First-principles data

Sr2AuP (R-3m) | HSE06 | calculated band gap: 0.84 eV